- ordered Si2.5Ge0.5N4 in Pm, no. 6: DFT (PBE) calculated band-gap energy 3.93 eV
- ordered In0.5Al0.5Te in R-3m, no. 166: r2SCAN meta-GGA electronic DOS in a window of about ±0.2 eV centered on the Fermi energy 0.161 states/eV per atom, mean Fermi speed 7.272 10⁵ m/s
- Cu3Co3V2 in C2/m, no. 12, uniaxially strained by -3% along [001]: DFT (PBEsol) lattice parameter along the a axis 8.039 Å, b 3.502 Å, unit-cell edge length c 6.921 Å, ρ_calc 8.901 g/cm^3, nearest-neighbor distance averaged over all atoms 2.429 Å, min. Co–1NN distance 2.415 Å
- PbSe, two-dimensional (2D) nanosheet, under an in-plane biaxial strain of +1.2%: GFN1-xTB (tight binding) E(ε) − E(0) 3.824 meV per atom, average in-plane stress σ2D (+ tensile, − compressive) 1.183 N/m